Rh3CuSn2 (C2/m) by r²SCAN => net spin moment 0.00 Bohr magnetons per atom
barium hydroxide (C2, no. 5) by r²SCAN+rVV10 => net spin moment 0.00 Bohr magnetons per atom
Ba5W2O11 (Immm) by r²SCAN+rVV10 => net spin moment 0.00 Bohr magnetons per atom
HfBePb (Cmcm) by r²SCAN+rVV10 => net spin moment 0.00 Bohr magnetons per atom
BaCo₂Si₂ (I4/mmm, no. 139) by GGA-PBE => net spin moment 0.00 Bohr magnetons per atom
LaPd (I4₁/amd, no. 141) by GGA-PBE => net spin moment 0.00 Bohr magnetons per atom
β-NaFeO2-type magnesium silicon nitride by r²SCAN => net spin moment 0.00 Bohr magnetons per atom
Y₂Pd₂Cd (P4/mbm, no. 127) by r²SCAN => net spin moment 0.00 Bohr magnetons per atom
PrAgAl₃ (I4mm, no. 107) by r²SCAN (remark: 4f moments left out) => net spin moment 0.00 Bohr magnetons per atom
Li5O2(OH) (P21) by r²SCAN => net spin moment 0.00 Bohr magnetons per atom
CsPt₄P (P4/mmm, no. 123) by r²SCAN => net spin moment 0.00 Bohr magnetons per atom
CoNiP (F4̄3m, no. 216) by r²SCAN => net spin moment 0.00 Bohr magnetons per atom
LiNi2Ga (Fm-3m) by r²SCAN => net spin moment 0.09 Bohr magnetons per atom
PaIr3B2 (C2/m) by r²SCAN => net spin moment 0.00 Bohr magnetons per atom
TbNi4In (F-43m) by r²SCAN (remark: 4f moments left out) => net spin moment 0.00 Bohr magnetons per atom
LaThPbSb (Pmm2, no. 25) by r²SCAN => net spin moment 0.00 Bohr magnetons per atom